DFT results

crystal & space group & system & theory & remark & highest phonon wavenumber at q = 0 (without LO–TO splitting) [cm-1] \\
\hline
orthorhombic zinc bismuth bromide ZnBiBr & No. 63 & - & HSE06+D3(BJ) & without LO-TO splitting & 201 \\
cubic calcium zirconate & No. 221 & fixed CaGeO$_{3}$ cell & LDA & without LO-TO splitting & 1088 \\